Simulation summary

Ta9Nb4O10 [P4/mmm]; r2SCAN; E_f: -1.87 eV atom⁻¹
CsSn2I5 [C2/m, #12]; r2SCAN+rVV10 (remark: without LO-TO splitting); ω_max(Γ): 142 cm-1
Cu3TaSe2S2 [Cmm2, #35], temperature: 600, bands: hse06, carriers: holes, doping: 19; strained cells' levels (r2SCAN, without spin-orbit coupling); hole deformation potential: 0.7 eV
Na4Li8Sn3Sb [Pm-3m, #221]; r2SCAN; volume per atom: 20.3 Å^3/atom
Mo3Al2Ge4 [C222]; isotropic Eliashberg theory in r2SCAN; isotropic Eliashberg T_c: 0.6 K
SrTeO3 (strontium tellurite) [Pnnm, #58]; r2SCANh; magnetic moment: 0.00 μ_B/atom
CaY2Se3 [P-3m1, #164]; r2SCAN; theoretical band gap E_g: 0.00 eV
CsNbWO6 [Cc, #9]; r2SCAN; volume per atom: 15.8 Å^3/atom
HoTa3O6 [P6_322, #182]; r2SCAN; E_f: -2.98 eV atom⁻¹
Th3P4-type Th3As4(611) slab; r2SCAN (remark: may be polar); surface energy γ: 1.22 J/m^2
Mg4CuAg3Sb4 [I-4c2, #120]; r2SCAN; volume per atom: 21.7 Å^3/atom
LiCa3Al6O12 [Cmm2, #35]; r2SCAN; volumetric mass density: 2.19 g/cm^3; energy relative to competing phases: 88 meV per atom; E_coh: 6.00 eV atom⁻¹
Zr3Co3CuSnBi2(100) slab [Imm2, #44], no spin; r2SCAN+rVV10; workfunction: 4.12 eV
Rh3Sn2Bi [P-62m, #189]; PBEsol; resistivity ρ at 300 K: 16.8 micro-ohm cm
Mg6CBi2 [Fm-3m], (110) surface; r2SCAN; surface energy γ: 0.73 J/m^2
BaSb2B2O7 [R32, #155]; r2SCAN+rVV10; volumetric mass density: 5.25 g/cm^3; energy relative to competing phases: 12 meV per atom; E_coh: 5.68 eV atom⁻¹